a rhombohedral BaF6Pb(11-20) slab (R-3) (thickness t = 7.4 Å) was studied in GGA-PBEsol, where its surface energy equals 0.16 J/m2. Within HSE, Hg substituting for Al in Ga3AlPAs3 (Pmm2) (1 in 4) (remark: doubtful) is found to have a substitution energy of 2.38 eV. Within r²SCAN+rVV10, HfSnPt2Se8 (P-1) is found to have a lattice constant a of 3.743 Å, a lattice constant b of 6.566 Å and a lattice constant c of 12.05 Å. an orthorhombic ordered Mg0.5Cd0.5S0.5Se0.5(010) slab (Pmc21) (thickness t = 14.4 Å) was studied in PBEsol+D3, where its ionization energy equals 6.02 eV. Within r²SCAN, rhombohedral GaLaY3Zn3 (R3m) is found to have an energy of formation of -0.44 eV/atom. A gold-for-palladium substitution in monoclinic GaPdY2 (P21/m) (1/8 substitution) was studied in r²SCAN+SOC, where its density of states within about 0.4 eV of the Fermi level equals 0.620 states/eV per atom. a tetragonal Sn3Te(110) slab (P4/mmm) (thickness t = 6.1 Å) was studied in PET-OMat-S (machine-learned potential), where its surface energy equals 0.16 J/m2. monoclinic CaLi5SnZn5 (Cm) was studied in r²SCAN (remark: doubtful: the cell and its end members may not have kept one structure), where its energy of mixing from Ca6Zn5Sn and Li6Zn5Sn in the Immm structure equals 38.69 meV/atom. Within HISS, a trigonal ordered Rb0.5K0.5CdAs(11-20) slab (P-3m1) (thickness t = 11.3 Å) is found to have a theoretical band gap of 1.32 eV. Within r²SCAN+SOC, a monoclinic Au3CuIn(001) slab (P21/c) (thickness t = 12.5 Å) (remark: doubtful: it includes the strain energy of another functional's geometry) is found to have a surface energy of 0.97 J/m2. The (100) surface of AlZrTaO6 (P42nm) (4.7 Å film) was studied in GGA-PBEsol, where its electron affinity equals 3.93 eV. Within HISS, tetragonal As2HfNi (P4/nmm) is found to have a theoretical band gap of 0.00 eV. a tetragonal Na3S4Ta(100) slab (I-42m) (thickness t = 9.2 Å) was studied in r²SCAN, where its electron affinity equals 3.80 eV. An iron-for-copper substitution in hexagonal CuSb3Zr5 (P63/mcm) (1/4 substitution) was studied in GGA-PBEsol, where its density of states within about 0.4 eV of the Fermi level equals 0.623 states/eV per atom. Within HSE, an orthorhombic Ca3N3V(001) slab (Cmcm) (thickness t = 7.5 Å) is found to have a surface energy of 0.96 J/m2. Within LDA, a tetragonal Mg2ScZn(100) slab (I4/mmm) (thickness t = 9.0 Å) (remark: doubtful: it includes the strain energy of another functional's geometry) is found to have a surface energy of 1.18 J/m2. Within HSE12, the (100) surface of IrCuZnGa (I-4m2) (5.7 Å film) is found to have a work function of 4.44 eV. Fe3Ge (Fm-3m) was studied in HSE (remark: doubtful: it includes the strain energy of another functional's geometry), where its energy of formation equals 0.03 eV/atom. Within GGA-PBEsol, tetragonal AgLi2NaRb4Te4 (I-42m) is found to have an energy of formation of -0.92 eV/atom. Within HSE, a rhombohedral BiLuO2(11-20) slab (R-3m) (thickness t = 3.4 Å) is found to have an electron affinity of 3.54 eV. an orthorhombic AuBa2Cu(110) slab (Amm2) (thickness t = 9.7 Å) was studied in HISS, where its work function equals 2.37 eV. a tetragonal Pt4RhV5(110) slab (P4/mmm) (thickness t = 7.6 Å) was studied in HSE (remark: doubtful: it includes the strain energy of another functional's geometry), where its surface energy equals 2.90 J/m2. an orthorhombic ordered CoNiGe0.5Si1.5(110) slab (Fmm2) (thickness t = 4.4 Å) was studied in HSE (remark: doubtful: it includes the strain energy of another functional's geometry), where its surface energy equals 1.09 J/m2. Within GGA-PBEsol, monoclinic As2BaO8Se (C2/m) is found to have a shear modulus (Hill average) of 30.35 GPa, a Young's modulus (Hill average) of 76.48 GPa, a highest zone-centre vibration of the computed cell of 884.8 cm⁻¹, a Poisson's ratio (Hill average) of 0.260, a longitudinal speed of sound in a polycrystal of 4.534 km/s and a transverse speed of sound in a polycrystal of 2.583 km/s.